First-principles data

Crystal & Case & Functional & Remark & Shortest bond length Ta-N [Å] & Longest bond length Ta-N [Å] & Shortest bond length Ta-O (to the surface) [Å] & Longest bond length Ta-O (to the surface) [Å] & Height above the adsorbate-free surface's top heavy atom [Å] \\
\hline
monoclinic ZrO$_{2}$(001) hydroxylated to 7.5 bridged OH groups/nm² & Ta atom (in C8H24N4Ta; bonded to 4 N, and to 2 O of the surface) of the adsorbed product of the step O-H* + Ta(NMe2)5 → O-Ta(NMe2)4* + HNMe2, coverage = 0.93/nm2 & r2SCAN+rVV10 & the product may have lower forms & 2.02 & 2.16 & 2.01 & 2.12 & 1.5 \\